At the LDA level, KSnAs in P6₃mc (+2% equibiaxial strain in (101̄0)) shows a calculated smallest direct gap of 0.458 eV. At the LDA level, Cs₂H₂Te in C2/c (+1% equibiaxial strain in (010)) shows a calculated smallest direct gap of 2.684 eV. According to PBEsol+D3(BJ), LaSH in P-6m2 (at 3 GPa) has a calculated smallest direct gap of 2.320 eV. According to PBEsol, ScIn₂YN₄ in Pmm2 (keeping the ScGa₂YN₄ lattice) has a calculated smallest direct gap of 1.985 eV. According to SG4, PbSnMg₂Se₄ in R3m has a calculated smallest direct gap of 0.382 eV. At the mTASK level, KCN in Cc (at 1 GPa) shows a calculated smallest direct gap of 7.626 eV. According to HSE06, SnPb₄S₂Te₃ in I4mm (+0.8% equibiaxial strain in (001)) has a calculated smallest direct gap of 0.391 eV, an energy relative to the unstrained cell of 1.368 meV/atom and a mean in-plane stress, positive in tension of 0.917 GPa. According to DD-r2SCANH, CaPdO₃ in P6₃/mmc (pressure: 12 GPa) has a calculated smallest direct gap of 3.512 eV. According to HSE06, AlGeTaO₆ in P4₂nm has a calculated smallest direct gap of 3.706 eV. At the WC level, Ba₂TiSnO₆ in Fm3̄m shows a calculated smallest direct gap of 2.963 eV. At the HSE06 level, Cu2InGaS4 in I-42m (at 3 GPa) shows a calculated smallest direct gap of 1.622 eV and a hole mass (harmonic mean over directions) of 0.434 m_e. According to HSE06, InCdGaF₆ in P312 has a calculated smallest direct gap of 3.814 eV and a median energy of the optical transitions of 8.556 eV. At the r2SCAN level, Ga₃B₂Sb₅ in I4̄m2 (remark: doubtful: the gap is so narrow that the bands may be crossed or inverted) shows a calculated smallest direct gap of 0.153 eV. According to rVV10, C₂H₆Hg₂O₆Te₂ in C2/c (pressure: 6 GPa) has a calculated smallest direct gap of 1.085 eV. According to HSE12, C6H8P2O4S in P21/m has a calculated smallest direct gap of 2.489 eV. At the LDA level, SeO2 in P42/mbc (-1.2% uniaxial strain along [100]) shows a calculated smallest direct gap of 3.627 eV. At the HSE03 level, AlGaSe₃ in Pmm2 shows a calculated smallest direct gap of 1.694 eV. According to GW (G0W0 from PBE), CuPt-ordered Ga2PAs in R3m (at 0.5 GPa) has a calculated smallest direct gap of 1.861 eV. When GaP0.5As0.5 (alloy, F-43m) is measured, the smallest direct gap is 2.04 eV (polycrystal, 1e+17 carriers per cm³, 300 K, electroreflectance). At the B3LYP level, C₂Cl₃N in P2₁/c (pressure: 1.5 GPa) shows a calculated smallest direct gap of 6.158 eV. According to HSE06, MgCdHg₂S₄ in P3m1 has a calculated smallest direct gap of 1.091 eV. According to r2SCAN0, tetragonal copper cadmium germanium selenide (-4.5% equibiaxial strain in (100), other strain components zero) has a calculated smallest direct gap of 1.979 eV. When unstrained Cu2CdGeSe4 (α, stannite type, I-42m) is measured, the band gap is 1.2 eV. At the HSE06 level, BaInAlO₄ in I4mm shows a calculated smallest direct gap of 2.985 eV. At the HSE06 level, Na3TeF in Pm-3m (+0.5% biaxial strain in the (001) plane) shows a calculated smallest direct gap of 3.335 eV, an energy relative to the unstrained cell of 0.192 meV/atom and a mean in-plane stress, positive in tension of 0.333 GPa. At the HSE06@PBE level, Cs2HI in P4/mbm (+1% biaxial strain in the (001) plane) shows a calculated smallest direct gap of 3.929 eV.